Relaxed structures from a DFT study of these cases:
- perovskite CaTiO3 with 1 Ca vacancy and 1 O vacancy in 8 formula units; lowest arrangement found, stress-free
- rutile TiO2; stress-free

They can include metastable forms, forms that only their symmetry keeps from distorting, and reference structures, such as a clean host or a free molecule. Many lattices were held, and may come from another functional. Learned potentials proposed many of the starting structures, and made any amorphous part.

A crystal, started in the perovskite structure (7 Ca, 23 O and 8 Ti atoms), relaxed in PBEsol with the lattice free:
38
Lattice="7.6611 -0.0065 0.0027 -0.0064 7.6345 0.0732 0.0027 0.0731 7.5694" pbc="T T T"
Ca 3.821 3.845 0.082
O 2.106 5.517 0.093
O 5.481 5.531 0.089
Ca 7.644 0.173 0.192
Ca 3.797 7.225 0.166
Ca 7.644 4.003 0.376
O 2.167 0.077 1.654
O 5.422 0.08 1.662
O 3.787 2.278 1.75
O 7.624 6.032 1.751
Ti 1.911 1.899 2.005
Ti 5.775 1.888 2.03
Ti 1.838 5.678 2.083
Ti 5.768 5.69 2.08
O 7.626 1.558 2.209
O 1.654 3.866 2.176
O 5.918 3.864 2.162
O 3.794 5.563 2.226
Ca 3.822 3.698 3.692
Ca 3.804 7.491 3.712
O 2.204 1.735 3.904
O 5.397 1.741 3.906
O 1.748 6.158 3.901
O 5.841 6.153 3.904
Ca 7.645 7.596 4.04
O 2.327 3.856 5.551
O 5.294 3.855 5.56
O 3.783 6.204 5.65
Ti 2.08 1.894 5.849
Ti 1.922 5.649 5.755
Ti 5.779 5.637 5.765
O 1.419 0.197 5.928
O 6.203 0.193 5.921
Ti 5.54 1.893 5.857
O 7.629 5.446 5.977
O 3.809 1.582 6.347
O 1.453 2.319 7.569
O 6.165 2.314 7.571
